optB88-vdW//rev-vdW-DF2 predicts that the reaction RuCp2(g) + 20 O3(g) → Ru(s) + 10 CO2(g) + 5 H2(g) + 20 O2(g) (remark: this method missed its lab check, putting depositions too far uphill) has a reaction energy (electronic) of -68.24 eV, a Gibbs reaction energy at 200 °C, all gases at 1 bar each of -77.91 eV, a Gibbs reaction energy at 300 °C, all gases at 1 bar each of -79.83 eV and a Gibbs reaction energy at 400 °C, all gases at 1 bar each of -81.72 eV. optB88-vdW//rev-vdW-DF2 predicts that the reaction Mo((CH3)3CN)2(N(CH3)2)2(g) + Si2H6(g) → MoSi2(s) + (CH3)3CNH2(g) + CH3C(CH2)CH3(g) + 2 CH3NCH2(g) + 2 H2(g) + NH3(g) (remark: this method missed its lab check, putting depositions too far uphill) has a reaction energy (electronic) of 0.34 eV, a Gibbs reaction energy at 200 °C, all gases at 1 bar each of -3.03 eV, a Gibbs reaction energy at 300 °C, all gases at 1 bar each of -3.70 eV and a Gibbs reaction energy at 400 °C, all gases at 1 bar each of -4.36 eV. optB88-vdW//rev-vdW-DF2 predicts that the reaction MoOCl3(g) + 8/3 SiH(CH3)3(g) → Mo(s) + 7/3 SiCl(CH3)3(g) + 1/3 SiCl2(g) + CO(g) + 17/6 H2(g) (remark: this method missed its lab check, putting depositions too far uphill) has a reaction energy (electronic) of 0.61 eV, a Gibbs reaction energy at 200 °C, all gases at 1 bar each of -1.18 eV, a Gibbs reaction energy at 300 °C, all gases at 1 bar each of -1.49 eV and a Gibbs reaction energy at 400 °C, all gases at 1 bar each of -1.79 eV. r²SCAN+rVV10//rev-vdW-DF2 predicts that the formation of solid Rh and gaseous 4 CO₂ + 9/2 O₂ + 1/2 H₂O from gas-phase RhH(CO)₄ + 9/2 O₃ (remark: this method missed its lab check, putting depositions too far uphill) has a reaction energy (electronic) of -19.83 eV, a Gibbs reaction energy at 200 °C, all gases at 1 bar each of -21.54 eV, a Gibbs reaction energy at 300 °C, all gases at 1 bar each of -21.94 eV and a Gibbs reaction energy at 400 °C, all gases at 1 bar each of -22.33 eV. optB88-vdW//rev-vdW-DF2 predicts that the deposition of one formula unit of solid Ru₂Si₃ from the gaseous precursors 2 RuH₂(PF₃)₄ + 6 SiH₂I₂ with 3 SiI₄ + 8 PF₃ + 8 H₂ as gaseous by-products (remark: this method missed its lab check, putting depositions too far uphill) has a reaction energy (electronic) of 1.07 eV, a Gibbs reaction energy at 200 °C, all gases at 1 bar each of -6.30 eV, a Gibbs reaction energy at 300 °C, all gases at 1 bar each of -7.68 eV and a Gibbs reaction energy at 400 °C, all gases at 1 bar each of -9.04 eV. rev-vdW-DF2 gives the reaction Co(acac)2(g) + 2 SiH2Cl2(g) → CoSi2(s) + 3 C2H2(g) + 4 CO(g) + 4 H2(g) + 4 HCl(g) (acac: acetylacetonate) (remark: this method missed its lab check, putting depositions too far uphill) a reaction energy (electronic) of 14.52 eV, a Gibbs reaction energy at 200 °C, all gases at 1 bar each of 4.92 eV, a Gibbs reaction energy at 300 °C, all gases at 1 bar each of 3.23 eV and a Gibbs reaction energy at 400 °C, all gases at 1 bar each of 1.52 eV. optB88-vdW//rev-vdW-DF2 gives the reaction WCl5(g) → W(s) + 5/2 Cl2(g) (remark: this method missed its lab check, putting depositions too far uphill) a reaction energy (electronic) of 5.25 eV, a Gibbs reaction energy at 200 °C, all gases at 1 bar each of 4.37 eV, a Gibbs reaction energy at 300 °C, all gases at 1 bar each of 4.20 eV and a Gibbs reaction energy at 400 °C, all gases at 1 bar each of 4.03 eV. optB88-vdW//rev-vdW-DF2 predicts that the reaction 2 Ni(acac)2(g) + 7 Al(CH3)3(g) + 4 H2(g) → Ni2Al3(s) + 4 AlH2(acac)(g) + 21 CH3(g) (acac: acetylacetonate) (remark: this method missed its lab check, putting depositions too far uphill) has a reaction energy (electronic) of 28.65 eV, a Gibbs reaction energy at 200 °C, all gases at 1 bar each of 18.83 eV, a Gibbs reaction energy at 300 °C, all gases at 1 bar each of 17.16 eV and a Gibbs reaction energy at 400 °C, all gases at 1 bar each of 15.52 eV.